crystal; space group; method; E_surf [J/m^2]
Hf3SiO8(001); I-42m, no. 121; r2SCAN; 1.43
MoCo(111); Cmme, no. 67; r2SCAN; 2.62